Simulation summary

Ga3InP2Sb2 (C2) / r²SCAN / lowest optical phonon at the zone centre (negative if imaginary): 65.93 cm⁻¹
MnNb4 (I4/m), biaxially strained by +1% in the (001) plane / r²SCAN / lowest optical phonon at the zone centre (negative if imaginary): 151.1 cm⁻¹